Relaxed structures from a DFT study of a Si vacancy near the interface of SiO2 on Si(111)

They can include metastable forms and reference structures, such as a clean host or a free molecule. Learned potentials proposed many of the starting structures, and made any amorphous part.

A periodic cell (H6O85Si181, charge -1, net moment 1 μB), relaxed in r2SCAN:
272
Lattice="11.5491 0 0 0 13.3358 0 -0.2515 0.7446 30.4363" pbc="T T T"
Si 9.57 10.223 0.502
Si 7.597 0.252 0.561
Si 9.664 3.587 0.574
Si 1.98 3.474 0.738
Si 0.068 6.943 0.668
Si 5.616 10.376 0.742
Si 3.775 0.415 0.843
Si 5.727 3.663 0.771
Si 3.772 7.049 0.759
Si 7.709 6.955 0.808
Si 1.867 10.474 0.752
Si 9.726 12.589 0.807
Si 7.696 2.509 1.347
Si 0.024 2.364 1.403
Si 1.935 5.762 1.439
Si 9.673 5.818 1.44
Si 7.616 9.245 1.421
Si 11.527 9.204 1.381
Si 5.725 5.906 1.491
Si 5.711 12.567 1.534
Si 1.754 12.732 1.484
Si 3.735 9.263 1.563
Si 3.887 2.566 1.73
Si 9.728 12.579 3.437
Si 7.718 2.511 3.737
Si 0.011 2.552 3.749
Si 1.925 5.837 3.805
Si 5.758 5.887 3.84
Si 9.649 5.855 3.797
Si -0.025 9.212 3.753
Si 7.675 9.236 3.782
Si 1.955 12.563 3.8
Si 3.822 9.224 3.89
Si 5.779 12.548 3.866
Si 3.859 2.552 4.018
Si 9.651 1.387 4.486
Si 7.702 4.744 4.546
Si -0.009 11.457 4.499
Si 7.797 11.486 4.466
Si 1.893 1.424 4.646
Si 5.812 1.429 4.647
Si 0.003 4.742 4.606
Si 1.884 8.076 4.572
Si 5.766 8.114 4.613
Si 9.603 8.097 4.555
Si 3.846 4.791 4.677
Si 3.845 11.45 4.651
Si 9.623 1.394 6.875
Si 7.701 4.751 6.913
Si 1.898 8.078 6.93
Si 9.61 8.09 6.932
Si -0.027 11.428 6.879
Si 7.738 11.439 6.866
Si 1.902 1.416 6.994
Si 5.796 1.413 6.991
Si -0.003 4.752 6.956
Si 3.844 4.773 7.009
Si 5.772 8.099 6.965
Si 3.845 11.427 6.993
Si -0.031 0.289 7.739
Si 7.719 0.292 7.73
Si 5.784 3.648 7.735
Si 9.614 3.62 7.689
Si -0.018 6.975 7.738
Si 3.832 6.998 7.749
Si 7.69 6.969 7.736
Si 1.887 10.306 7.701
Si 5.802 10.333 7.714
Si 9.622 10.315 7.722
Si 3.844 0.317 7.772
Si 1.911 3.644 7.761
Si -0.04 0.28 10.105
Si 3.838 0.304 10.136
Si 7.697 0.28 10.086
Si 1.911 3.636 10.108
Si 5.787 3.637 10.082
Si 9.61 3.627 10.051
Si -0.006 6.971 10.097
Si 3.835 6.976 10.097
Si 7.686 6.965 10.107
Si 1.882 10.285 10.063
Si 5.785 10.312 10.082
Si 9.616 10.305 10.095
Si 3.83 9.206 10.837
Si -0.033 2.516 10.857
Si 7.704 2.501 10.859
Si 3.856 2.553 10.875
Si 5.746 5.846 10.889
Si 1.918 5.854 10.896
Si 9.621 5.851 10.859
Si -0.031 9.178 10.92
Si 7.697 9.195 10.892
Si 1.892 12.495 10.864
Si 5.771 12.521 10.907
Si 9.587 12.512 10.938
Si -0.033 2.51 13.206
Si 7.712 2.489 13.211
Si 3.865 2.568 13.224
Si 9.636 5.851 13.214
Si 3.816 9.19 13.187
Si 1.877 12.467 13.216
Si 1.929 5.841 13.259
Si 5.735 5.825 13.253
Si -0.047 9.158 13.301
Si 7.694 9.188 13.257
Si 5.76 12.514 13.276
Si 9.555 12.51 13.315
Si 1.931 1.394 13.832
Si 7.71 4.722 13.918
Si 5.742 8.074 13.933
Si 5.765 1.429 14.01
Si -0.001 4.723 14.017
Si 1.921 8.061 14.03
Si 3.82 11.388 14.014
Si 9.618 1.411 14.098
Si 9.565 8.034 14.117
Si -0.076 11.39 14.066
Si 3.816 4.752 14.179
Si 7.638 11.375 14.166
Si 1.96 1.354 16.119
Si 7.729 4.681 16.232
Si 5.728 8.06 16.254
Si 5.756 1.432 16.358
Si 0.028 4.722 16.373
Si 1.929 8.051 16.388
Si 3.782 11.364 16.368
Si 11.398 11.363 16.431
Si 9.639 1.422 16.495
Si 9.522 7.959 16.52
Si 3.808 4.743 16.636
Si 7.578 11.34 16.588
Si 3.833 13.607 17.033
Si 7.487 6.812 17.145
Si 1.808 10.287 17.075
Si 0.096 13.623 17.055
Si 1.851 3.446 17.171
Si 5.843 3.662 17.157
Si 9.648 3.697 17.218
Si 0.01 6.942 17.167
Si 7.645 13.646 17.157
Si 3.893 7.064 17.311
Si 5.591 10.164 17.285
Si 9.498 10.168 17.326
H 3.773 13.664 18.515
O 0.555 13.772 18.644
O 1.576 2.961 18.749
O 6.945 6.504 18.702
O 1.723 10.307 18.71
O 7.448 0.498 18.784
O 6.191 3.904 18.767
O 9.746 3.937 18.858
O 4.17 7.454 18.92
O 5.299 9.849 18.906
O 9.478 9.943 18.977
Si 0.218 6.846 19.5
Si 1.191 1.609 19.565
Si 6.605 5.21 19.648
H 1.263 5.868 19.888
Si 4.584 8.73 19.874
O 10.306 6.293 20.04
O 0.646 8.311 20.116
Si 1.666 9.584 20.142
Si 9.559 4.848 20.195
O 7.914 11.658 20.171
Si 7.976 13.269 20.185
O 2.475 1.03 20.356
Si 8.878 10.381 20.416
O 9.491 13.757 20.415
O 7.971 4.963 20.47
O 3.187 9.208 20.542
O 0.075 1.913 20.689
O 5.368 5.413 20.683
O 5.566 8.476 21.163
O 8.02 9.237 21.171
O 1.154 10.701 21.179
O 10.082 10.759 21.4
O 7.07 13.851 21.352
Si 10.625 0.895 21.451
O 10.168 4.142 21.489
O 4.638 1.434 21.689
Si 3.036 1.428 21.814
Si -0.086 11.31 21.996
O -0.13 12.925 21.966
Si 6.715 9.13 22.133
O 2.518 2.916 22.203
Si 5.215 5.483 22.292
Si 5.959 0.89 22.425
O 10.03 1.778 22.671
O 1.409 6.84 22.675
O 6.294 10.592 22.684
O 6.639 6.036 22.797
O 3.963 6.413 22.76
Si 10.34 3.366 22.88
O 5.11 4.052 23.029
O 2.488 13.751 22.968
H 0.692 7.331 23.082
O 5.51 12.955 23.279
O 6.6 1.983 23.421
O 0.278 3.596 23.408
O 7.047 8.354 23.542
O 0.053 10.801 23.505
Si 1.848 3.397 23.603
Si 2.599 6.314 23.646
Si 6.005 11.58 23.927
O 9.379 3.969 23.998
O 2.469 4.777 24.096
Si 6.952 6.85 24.145
Si 5.892 3.218 24.173
Si 2.146 0.69 24.545
O 2.123 2.287 24.737
O 8.322 6.261 24.807
Si 0.732 10.495 24.922
O 4.801 11.077 24.871
O 7.296 11.852 24.872
O 7.031 4.004 25.015
O 2.281 10.923 24.987
O 0.689 13.525 24.999
Si 8.514 4.663 25.144
O 2.521 7.093 25.067
O 4.756 2.709 25.201
O 5.729 6.597 25.203
O 0.685 8.907 25.157
H 9.826 13.148 25.2
O 3.289 13.289 25.424
Si 3.523 11.699 25.646
Si 11.066 12.876 25.925
O -0.089 11.305 26.035
Si 1.548 7.894 26.079
Si 7.533 12.085 26.463
O 9.204 4.432 26.588
Si 5.562 6.042 26.739
Si 4.618 2.986 26.797
O 7.593 13.662 26.845
O 0.418 7.067 26.915
O 8.897 11.303 26.856
O 5.192 4.493 26.981
O 2.495 8.64 27.159
O 3.735 11.489 27.236
O 6.35 11.428 27.317
O 3.124 2.842 27.403
O 6.998 6.368 27.401
O 4.35 6.814 27.436
O 10.988 13.402 27.442
O 5.499 1.841 27.513
O 7.987 8.941 27.51
O 10.565 9.242 27.605
Si 9.163 10.036 27.827
Si 6.986 1.397 27.918
O 7.836 2.753 27.943
O 4.949 9.284 27.932
O 10.437 2.539 28.013
Si 9.211 3.579 27.978
O 9.497 6.892 27.986
Si 10.906 7.69 27.986
Si 3.78 8.18 28.04
Si 5.023 10.893 28.029
Si 7.971 7.428 28.116
Si 11.107 1.185 28.595
O 1.129 1.526 28.729
Si 2.444 2.465 28.835
O 9.298 4.448 29.342
O 9.135 10.578 29.341
O 6.996 0.759 29.391
O -0.008 7.614 29.46
O 2.04 3.868 29.565
O 7.435 7.554 29.612
O 3.357 7.936 29.56
O 5.069 11.331 29.564
O 3.521 1.576 29.666
H 5.306 4.387 29.725
H 1.702 11.168 29.695
O 10.371 13.955 29.942

A periodic cell (H6O85Si181, charge -1, net moment 1 μB), relaxed in r2SCAN:
272
Lattice="11.5491 0 0 0 13.3358 0 -0.2515 0.7446 30.4363" pbc="T T T"
Si 1.742 10.328 0.546
Si 9.487 3.569 0.576
Si 7.632 0.213 0.693
Si 3.773 0.454 0.708
Si 3.651 6.949 0.721
Si 11.509 6.928 0.716
Si 5.577 10.383 0.655
Si 9.581 10.443 0.678
Si 1.841 3.44 0.768
Si 5.593 3.651 0.833
Si 7.57 6.884 0.82
Si 1.676 12.694 0.84
Si 7.585 9.232 1.283
Si 11.358 2.38 1.42
Si 7.557 2.488 1.402
Si 9.553 5.793 1.445
Si 3.666 9.228 1.411
Si 11.427 9.188 1.442
Si 9.713 12.704 1.429
Si 1.805 5.727 1.495
Si 5.643 12.56 1.498
Si 5.593 5.88 1.567
Si 3.741 2.534 1.759
Si 1.691 12.599 3.473
Si 7.561 9.208 3.694
Si 9.463 12.534 3.749
Si 7.577 2.508 3.783
Si 11.389 2.539 3.768
Si 1.796 5.814 3.846
Si 9.524 5.84 3.804
Si 3.696 9.216 3.771
Si 11.424 9.2 3.792
Si 5.608 12.533 3.836
Si 5.617 5.873 3.893
Si 3.714 2.517 4.039
Si 9.478 8.088 4.54
Si 3.602 11.473 4.474
Si 11.416 11.454 4.507
Si 1.731 1.374 4.574
Si 9.491 1.4 4.593
Si 7.575 4.742 4.575
Si 11.414 4.726 4.628
Si 1.791 8.067 4.567
Si 5.64 8.124 4.571
Si 7.554 11.409 4.558
Si 5.671 1.401 4.657
Si 3.712 4.757 4.703
Si 1.77 1.374 6.946
Si 7.587 4.744 6.934
Si 1.806 8.068 6.925
Si 5.654 8.1 6.935
Si 9.497 8.075 6.918
Si 3.681 11.426 6.877
Si 7.573 11.393 6.921
Si 11.43 11.417 6.885
Si 5.671 1.389 6.997
Si 9.495 1.403 6.95
Si 3.727 4.745 7.028
Si 11.429 4.735 6.973
Si 3.713 0.287 7.74
Si 7.589 0.266 7.75
Si 1.793 3.604 7.745
Si 5.674 3.625 7.742
Si 9.498 3.625 7.736
Si 3.733 6.979 7.744
Si 7.572 6.97 7.729
Si 11.428 6.967 7.724
Si 1.782 10.291 7.704
Si 5.623 10.322 7.704
Si 9.51 10.299 7.709
Si 11.402 0.273 7.754
Si 3.735 0.279 10.113
Si 7.594 0.258 10.102
Si 11.415 0.261 10.116
Si 1.813 3.605 10.098
Si 5.696 3.615 10.087
Si 9.513 3.622 10.084
Si 3.748 6.956 10.095
Si 7.588 6.958 10.101
Si 11.453 6.958 10.087
Si 1.794 10.266 10.066
Si 5.653 10.297 10.076
Si 9.523 10.287 10.087
Si 3.764 2.527 10.863
Si 7.611 2.481 10.873
Si 11.423 2.497 10.867
Si 1.829 5.831 10.882
Si 5.661 5.827 10.89
Si 9.528 5.85 10.864
Si 3.729 9.179 10.857
Si 7.591 9.19 10.874
Si 11.427 9.162 10.918
Si 1.802 12.474 10.866
Si 5.665 12.501 10.909
Si 9.493 12.491 10.941
Si -0.106 2.49 13.212
Si 3.795 2.545 13.213
Si 7.642 2.468 13.224
Si 9.562 5.841 13.216
Si 3.742 9.163 13.203
Si 7.614 9.176 13.247
Si 1.812 12.447 13.214
Si 1.859 5.822 13.25
Si 5.671 5.803 13.255
Si 11.43 9.139 13.301
Si 5.679 12.492 13.28
Si 9.484 12.488 13.32
Si 1.864 1.374 13.824
Si 7.647 4.702 13.932
Si 5.676 8.05 13.94
Si 5.695 1.407 14.011
Si -0.071 4.707 14.01
Si 1.848 8.04 14.041
Si 3.748 11.362 14.027
Si 9.551 1.387 14.11
Si 9.488 8.023 14.116
Si 11.413 11.373 14.059
Si 3.751 4.73 14.165
Si 7.564 11.358 14.167
Si 1.917 1.338 16.106
Si 7.698 4.653 16.251
Si 5.686 8.028 16.263
Si 5.707 1.408 16.358
Si -0.016 4.705 16.363
Si 1.88 8.033 16.402
Si 3.737 11.336 16.382
Si 11.374 11.351 16.42
Si 9.595 1.393 16.511
Si 9.465 7.947 16.522
Si 3.77 4.722 16.618
Si 7.532 11.322 16.592
Si 3.786 13.583 17.026
Si 1.818 3.435 17.149
Si 1.768 10.267 17.111
Si 0.065 13.607 17.058
Si 5.802 3.635 17.156
Si 9.627 3.664 17.235
Si 7.444 6.78 17.171
Si -0.046 6.925 17.157
Si 7.593 13.627 17.173
Si 3.848 7.033 17.31
Si 5.554 10.133 17.291
Si 9.48 10.169 17.297
H 3.725 13.641 18.506
O 0.566 13.756 18.635
O 1.561 2.959 18.73
O 6.922 6.452 18.732
O 1.684 10.303 18.749
O 7.394 0.482 18.803
O 6.145 3.861 18.767
O 9.781 3.885 18.876
O 4.142 7.4 18.922
O 5.272 9.803 18.91
O 9.536 9.992 18.949
Si 1.203 1.601 19.546
Si 0.183 6.819 19.483
Si 6.593 5.142 19.665
H 1.227 5.834 19.855
Si 4.571 8.672 19.875
O 10.274 6.267 20.035
O 0.622 8.277 20.105
Si 9.571 4.801 20.21
Si 1.648 9.544 20.168
O 7.911 11.645 20.166
Si 8.003 13.256 20.174
O 2.509 1.041 20.316
O 9.541 13.712 20.311
Si 8.894 10.376 20.381
O 7.976 4.862 20.453
O 3.177 9.163 20.544
O 0.091 1.899 20.674
O 5.373 5.325 20.727
O 8.037 9.177 21.036
O 5.584 8.39 21.138
O 1.135 10.618 21.255
O 7.219 0.533 21.415
Si 10.625 0.868 21.397
O 10.061 10.738 21.418
O 10.219 4.163 21.529
O 4.745 1.329 21.585
Si 3.148 1.426 21.742
O -0.121 12.909 21.928
Si -0.108 11.295 22.019
O 2.765 2.956 22.128
Si 6.785 9.033 22.056
Si 5.29 5.427 22.342
Si 6.015 0.81 22.422
O 1.558 6.977 22.544
O 9.961 1.754 22.587
O 6.353 10.472 22.644
O 6.77 5.946 22.73
O 4.058 6.381 22.828
Si 10.468 3.285 22.852
H 0.795 7.435 22.904
O 2.574 13.789 22.92
O 5.21 4.018 23.132
O 0.46 3.222 23.241
O 5.568 12.823 23.19
O 7.252 8.262 23.428
O 6.534 1.849 23.529
Si 2.02 3.361 23.516
Si 2.622 6.364 23.606
O -0.022 10.874 23.56
Si 6.052 11.463 23.875
O 2.359 4.833 23.998
O 9.78 3.978 24.114
Si 7.144 6.771 24.057
Si 6.053 3.199 24.246
Si 2.326 0.738 24.515
O 2.466 2.336 24.686
O 8.484 6.189 24.789
O 4.818 10.969 24.786
O 7.33 11.719 24.849
O 7.357 3.882 24.896
O 2.284 10.956 24.91
O 5.86 6.56 25.045
O 2.412 7.123 25.031
Si 0.718 10.59 24.953
O 0.841 13.669 24.989
Si 8.769 4.61 25.176
O 0.633 9.012 25.232
O 3.439 13.251 25.354
H 9.954 13.377 25.363
O 5.062 2.942 25.486
Si 3.576 11.648 25.568
Si 11.244 13.073 25.981
Si 1.481 7.93 26.081
O 0.001 11.479 26.088
Si 7.483 11.91 26.458
O 9.382 4.386 26.669
Si 5.795 6.351 26.655
O 0.325 7.153 26.933
O 8.914 11.307 26.919
O 7.304 13.457 26.881
Si 5.204 3.394 27.03
O 6 4.813 27.106
O 7.015 7.28 27.113
O 4.383 6.823 27.244
O 2.469 8.591 27.18
O 6.343 11.056 27.189
O 3.756 11.394 27.156
O 11.287 13.646 27.489
O 8.555 2.211 27.724
O 3.746 3.596 27.667
O 5.976 2.234 27.826
O 10.63 9.399 27.797
O 1.754 1.92 27.87
Si 7.272 1.296 27.996
Si 9.517 3.458 28.026
O 9.436 7.075 28.039
Si 5 10.8 28.017
Si 10.885 7.802 28.057
Si 3.721 8.046 28.055
Si 9.342 10.335 28.145
O 4.816 9.212 28.207
Si 7.967 7.7 28.32
O 10.944 2.769 28.386
O 8.12 9.303 28.429
Si 0.334 1.437 28.479
Si 2.806 2.818 28.711
O 9.12 4.322 29.34
O -0.026 7.602 29.517
O 3.272 7.557 29.512
H 1.498 10.777 29.514
O 9.539 11.239 29.458
O 5.11 11.461 29.474
O 7.299 14.037 29.487
O 3.693 1.78 29.593
O 1.984 3.905 29.604
O 7.24 7.198 29.654
H 5.19 4.429 29.789
O 0.584 0.811 29.971

A periodic cell (H6O85Si181, charge -1, net moment 1 μB), relaxed in r2SCAN:
272
Lattice="11.5491 0 0 0 13.3358 0 -0.2515 0.7446 30.4363" pbc="T T T"
Si 9.529 3.56 0.452
Si 7.76 0.148 0.649
Si 2.021 3.447 0.692
Si 0.049 6.864 0.705
Si 3.768 6.905 0.736
Si 1.856 10.296 0.72
Si 5.641 10.303 0.698
Si 9.628 10.314 0.696
Si 3.774 0.334 0.777
Si 5.691 3.541 0.813
Si 7.64 6.806 0.825
Si 11.501 2.305 0.881
Si 7.642 9.136 1.329
Si 7.672 2.409 1.376
Si 9.642 5.732 1.432
Si 1.766 12.54 1.42
Si 9.796 12.536 1.443
Si 1.908 5.691 1.495
Si 3.76 9.139 1.501
Si 11.511 9.105 1.454
Si 5.742 12.507 1.462
Si 5.681 5.768 1.56
Si 3.838 2.444 1.753
Si 11.495 2.308 3.499
Si 7.641 9.092 3.73
Si 7.679 2.405 3.761
Si 1.878 5.708 3.843
Si 9.614 5.721 3.79
Si 3.794 9.09 3.846
Si 11.499 9.087 3.81
Si 1.893 12.416 3.763
Si 5.725 12.434 3.822
Si 9.57 12.401 3.765
Si 5.703 5.757 3.892
Si 3.804 2.418 4.035
Si 9.607 1.289 4.53
Si 11.503 4.52 4.502
Si 1.816 1.286 4.582
Si 5.768 1.303 4.646
Si 7.663 4.631 4.567
Si 1.862 7.954 4.595
Si 5.733 7.994 4.608
Si 9.563 7.966 4.559
Si 3.793 11.321 4.613
Si 7.653 11.3 4.576
Si 11.503 11.321 4.58
Si 3.793 4.654 4.705
Si 9.584 1.314 6.908
Si -0.05 4.603 6.89
Si 7.659 4.649 6.932
Si 1.868 7.97 6.948
Si 9.564 7.975 6.936
Si -0.057 11.311 6.939
Si 7.647 11.299 6.94
Si 1.835 1.304 6.954
Si 5.747 1.304 6.99
Si 3.793 4.657 7.032
Si 5.729 7.996 6.969
Si 3.795 11.315 6.973
Si 3.785 0.21 7.747
Si 5.741 3.539 7.743
Si 9.572 3.529 7.718
Si -0.058 6.84 7.7
Si 1.855 10.194 7.735
Si 9.572 10.198 7.742
Si 7.67 13.522 7.734
Si 11.47 0.189 7.758
Si 1.854 3.525 7.753
Si 3.796 6.887 7.764
Si 7.642 6.868 7.751
Si 5.722 10.214 7.765
Si 1.856 3.547 10.106
Si 5.742 3.549 10.091
Si 9.566 3.551 10.074
Si -0.05 6.868 10.077
Si 3.792 6.886 10.114
Si 7.638 6.882 10.123
Si 1.844 10.193 10.091
Si 5.717 10.218 10.122
Si 9.567 10.212 10.114
Si 7.648 13.531 10.092
Si 11.461 13.534 10.121
Si 3.784 13.554 10.121
Si -0.081 2.435 10.875
Si 7.659 2.417 10.869
Si 3.803 2.468 10.869
Si 1.871 5.768 10.906
Si 5.702 5.76 10.906
Si 9.576 5.775 10.876
Si -0.077 9.08 10.921
Si 3.776 9.11 10.882
Si 7.644 9.112 10.913
Si 1.845 12.413 10.869
Si 5.716 12.44 10.914
Si 9.537 12.428 10.945
Si -0.079 2.45 13.222
Si 7.666 2.425 13.222
Si 3.812 2.506 13.221
Si 9.591 5.792 13.232
Si 3.766 9.119 13.226
Si 1.83 12.406 13.217
Si 1.882 5.783 13.279
Si 5.692 5.759 13.271
Si -0.095 9.086 13.308
Si 7.643 9.125 13.278
Si 5.708 12.45 13.289
Si 9.505 12.448 13.324
Si 1.884 1.332 13.842
Si 7.667 4.658 13.935
Si 5.711 1.37 14.006
Si -0.047 4.663 14.037
Si 5.697 8.007 13.964
Si 3.763 11.329 14.029
Si 9.573 1.351 14.111
Si 1.869 8.006 14.071
Si 9.514 7.976 14.137
Si 11.428 11.328 14.056
Si 3.771 4.69 14.19
Si 7.591 11.316 14.186
Si 1.915 1.317 16.129
Si 5.7 1.396 16.348
Si 7.69 4.639 16.253
Si 5.684 8.018 16.288
Si -0.013 4.681 16.394
Si 1.875 8.033 16.436
Si 3.721 11.332 16.383
Si 11.357 11.336 16.418
Si 9.594 1.389 16.509
Si 9.473 7.922 16.54
Si 7.543 11.302 16.616
Si 3.77 4.708 16.651
Si 3.786 13.574 17.047
Si 1.744 10.279 17.137
Si 0.049 13.594 17.068
Si 7.59 13.622 17.147
Si 1.819 3.41 17.18
Si 5.803 3.618 17.172
Si 7.444 6.767 17.177
Si -0.041 6.904 17.181
Si 9.608 3.664 17.25
Si 3.839 7.036 17.337
Si 5.537 10.143 17.281
Si 9.486 10.139 17.339
H 3.729 13.635 18.53
O 6.921 6.435 18.735
O 0.508 13.747 18.657
O 7.369 0.524 18.767
O 1.565 2.922 18.758
O 6.155 3.84 18.784
O 1.587 10.381 18.771
O 9.716 3.916 18.89
O 4.109 7.445 18.943
O 5.195 9.864 18.896
O 9.567 9.937 18.995
Si 0.119 6.859 19.513
Si 1.14 1.586 19.578
Si 6.56 5.142 19.676
Si 4.482 8.752 19.869
H 1.149 5.888 19.952
O 10.188 6.319 20.019
O 7.939 11.652 20.032
O 0.525 8.34 20.1
Si 7.951 13.257 20.129
Si 9.516 4.841 20.22
Si 1.545 9.61 20.186
O 2.393 0.986 20.403
Si 8.885 10.392 20.393
O 9.452 13.781 20.354
O 7.922 4.874 20.512
O 3.077 9.218 20.527
O 0.009 1.941 20.671
O 5.287 5.353 20.67
O 7.949 9.269 21.076
O 5.477 8.545 21.151
O 1.043 10.658 21.311
Si 10.542 0.936 21.428
O 7.061 13.725 21.352
O 10.224 4.23 21.521
O 9.993 10.785 21.489
O 4.627 1.293 21.616
Si 3.039 1.425 21.811
O 11.343 12.976 21.964
O 2.675 2.976 22.139
Si 6.654 9.231 22.054
Si -0.179 11.363 22.094
Si 5.133 5.57 22.271
Si 5.976 0.897 22.388
O 1.353 7.077 22.532
O 9.882 1.844 22.605
O 6.577 6.18 22.644
O 6.247 10.713 22.58
O 3.878 6.521 22.696
Si 10.418 3.368 22.864
H 0.599 7.521 22.926
O 2.482 13.851 23.048
O 5.021 4.202 23.13
O 6.601 2.143 23.18
O 0.394 3.243 23.3
O 5.64 13.086 23.445
Si 1.959 3.444 23.524
Si 2.48 6.484 23.539
O 7.022 8.49 23.465
O -0.069 11.018 23.659
O 2.251 4.948 23.934
Si 6.036 11.608 23.914
Si 6.973 6.962 23.989
Si 6 3.327 24.076
O 9.727 4.134 24.087
Si 2.284 0.878 24.64
O 8.397 6.424 24.573
O 2.465 2.482 24.725
O 7.236 4.144 24.667
O 4.787 11.12 24.81
O 7.36 11.683 24.854
Si 8.633 4.858 24.994
O 5.761 6.653 25.037
O 2.347 7.264 24.96
O 2.252 11.118 24.97
Si 0.683 10.767 25.063
O 0.799 13.896 25.176
O 5.169 2.779 25.341
O 0.608 9.188 25.352
H 9.916 13.462 25.397
O 3.396 13.39 25.483
Si 3.558 11.779 25.634
Si 1.464 8.029 26.082
Si 11.175 13.265 26.115
O 0.018 11.68 26.221
Si 7.553 11.932 26.449
O 9.028 4.729 26.549
Si 5.738 6.28 26.622
O 7.51 13.5 26.819
Si 5.199 3.23 26.898
O 0.328 7.182 26.894
O 8.954 11.265 26.905
O 5.867 4.71 26.967
O 7.036 7.073 27.125
O 2.483 8.602 27.198
O 6.369 11.203 27.236
O 3.772 11.452 27.205
O 4.359 6.77 27.272
O 3.73 3.284 27.521
O 8.566 2.38 27.623
O 11.041 13.94 27.595
O 10.935 3.3 27.705
O 6.011 2.141 27.754
Si 9.384 3.754 27.792
O 10.646 9.376 27.838
Si 7.392 1.333 27.932
O 1.59 1.943 28.027
Si 3.763 8.059 28.03
O 4.897 9.201 28.028
Si 5.031 10.808 28.009
O 9.473 7.049 28.064
Si 10.915 7.78 28.064
Si 9.321 10.272 28.13
Si 7.974 7.621 28.289
O 8.082 9.233 28.296
Si 0.02 1.947 28.361
Si 2.828 2.708 28.716
O 9.06 4.423 29.232
O 7.484 0.744 29.426
O 2.263 3.988 29.549
O 0.044 7.541 29.502
O 3.376 7.651 29.527
O 9.475 11.135 29.472
O 5.116 11.327 29.52
O 3.592 1.598 29.624
O 7.273 7.173 29.654
H 1.633 10.956 29.664
H 5.278 4.305 29.767
O 11.271 2.005 29.967
